Computed values

Ni$_{12}$Er$_2$As$_7$ (P$\bar{6}$, No. 174)
functional: DFT (r2SCAN)
absorption of a small sphere in water (400 to 700 nm): 18 μm²/μm³
absorption of a small sphere in water (700 to 1350 nm): 6.3 μm²/μm³

PdTeI2 (P-1)
functional: r²SCAN+rVV10
elastic constant (C24): 4.2 GPa
elastic constant (C25): -1.4 GPa
elastic constant (C26): -7.3 GPa
elastic constant (C34): -3.5 GPa
elastic constant (C35): -5.0 GPa
elastic constant (C36): -1.0 GPa

Al$_5$Pd$_4$Y$_2$ (Fmmm, No. 69)
functional: DFT (r2SCAN)
interband ε2 (3 eV): 11
interband ε2 (5 eV): 7.1

Tl3PaSe4 (Cmmm)
functional: hybrid DFT (HSE06)
computed band gap: 0.89 eV

Zn$_{16}$AuSc$_2$ (R3m, No. 160)
functional: DFT (r2SCAN)
mean Bader basin volume (Sc): 12.8 Å³
mean Bader basin volume (Au): 21.8 Å³
mean Bader basin volume (Zn): 14.9 Å³

AlSnAsO6 (P-31c), 119Sn Mössbauer spectrum
functional: DFT (r2SCAN)
isomer shift against CaSnO3 or SnO2 (Sn): -0.01 mm/s
quadrupole splitting (Sn): 0.21 mm/s
field gradient Vzz (Sn): -2.59 ×10²¹ V/m²
field gradient's asymmetry (Sn): 0.00

Ga$_2$Ni$_4$HfSc (P$\bar{6}$m2, No. 187)
functional: DFT (r2SCAN)
quadrupole coupling size (Hf): 980 MHz
highest NQR line (Hf): 210 MHz
field gradient Vzz (Ga): 10.9 ×10²¹ V/m²
field gradient's asymmetry (Ga): 0.00
quadrupole coupling size (Ga): 45.1 MHz
highest NQR line (Ga): 22.6 MHz

Ga$_2$PtLa (Cmcm, No. 63)
functional: DFT (r2SCAN)
elastic constant (C11): 144 GPa
elastic constant (C12): 79.7 GPa
elastic constant (C13): 61.6 GPa
elastic constant (C22): 166 GPa
elastic constant (C23): 84.7 GPa
elastic constant (C33): 151 GPa

InPd$_6$Sb$_2$ (P$\bar{6}$2m, No. 189)
functional: DFT (r2SCAN)
bulk modulus: 138 GPa

Zn$_2$Pt$_9$Mg (P4/mmm, No. 123)
functional: DFT (r2SCAN)
states at the Fermi level per eV per atom of its element (Pt 5d): 0.90
states at the Fermi level per eV per atom of its element (Zn 3d): 0.023

SnBeCs$_2$Te$_4$ (Fddd, No. 70)
functional: r²SCAN+rVV10
energy of formation: -0.73 eV/atom

C$_{16}$H$_{36}$I$_8$N$_4$O$_4$Pb$_3$ (P$\bar{1}$, No. 2)
functional: r²SCAN+rVV10
electrons per atom (filled shells, Pb 6p): 1.5
band centre from the valence band top (filled shells, Pb 6p): -3.12 eV
electrons per atom (filled shells, C 2p): 2.8
band centre from the valence band top (filled shells, C 2p): -5.97 eV
electrons per atom (filled shells, O 2p): 4.4
band centre from the valence band top (filled shells, O 2p): -4.15 eV

Sr3MgSb2O9 (P-3m1)
functional: r²SCAN shifted to the HSE06 gap
refractive index at 589 nm (across c): 1.91
refractive index at 589 nm (along c): 1.92

monoclinic TiLiBr4 (P2/m)
functional: r²SCAN+U+rVV10
hole mass (along b): 1.5 m_e
hole mass (at 14° from [10−1]): 44 m_e

Ga$_8$Zn$_2$Pt (C2/m, No. 12)
functional: DFT (r2SCAN)
plasma frequency: 5.50 eV
rms Fermi velocity: 8.47 ×10⁵ m/s
resistivity times mean free path: 14.8 ×10⁻¹⁶ Ω m²
lowest plasma frequency: 4.30 eV
highest plasma frequency: 6.70 eV
resistivity times mean free path along best axis: 11.0 ×10⁻¹⁶ Ω m²

Ni$_6$Sr$_3$As$_2$P$_4$ (Immm, No. 71)
functional: hybrid DFT (HSE06)
computed band gap: 0.00 eV

tetragonal SnK$_2$Cl$_6$
functional: r²SCAN+rVV10
mean Bader basin volume (K): 21.8 Å³
mean Bader basin volume (Sn): 12.2 Å³
mean Bader basin volume (Cl): 31.0 Å³

BaMgGa4 (P6/mmm)
functional: DFT (r2SCAN)
mean Bader basin volume (Ba): 29.2 Å³
mean Bader basin volume (Mg): 7.1 Å³
mean Bader basin volume (Ga): 25.2 Å³

AgSb2Se4 (C2/m)
functional: r²SCAN+rVV10
absorption of a small sphere in water (400 to 700 nm): 6.2 μm²/μm³
absorption of a small sphere in water (700 to 1350 nm): 2.7 μm²/μm³

InIBr$_2$ (P$\bar{1}$, No. 2)
functional: r²SCAN+rVV10
band centre from the valence band top (filled shells, Br 4p): -1.89 eV

Nb$_4$C$_3$ (R3m, No. 160)
functional: DFT (r2SCAN)
resistivity times mean free path along worst axis: 32.5 ×10⁻¹⁶ Ω m²

Ga$_9$Rh$_2$La (P6/mmm, No. 191)
functional: DFT (r2SCAN)
width of hyperbolic range: 0.00 eV
mean interband ε2 from 800 to 2500 nm: 34

Pt$_8$NiLa$_3$ (Cm, No. 8)
functional: DFT (r2SCAN)
states at the Fermi level: 0.60 per eV per atom

GaTi5S8 (Cm)
functional: DFT (r2SCAN)
mean Bader basin volume (Ga): 24.7 Å³
mean Bader basin volume (Ti): 9.3 Å³
mean Bader basin volume (S): 24.0 Å³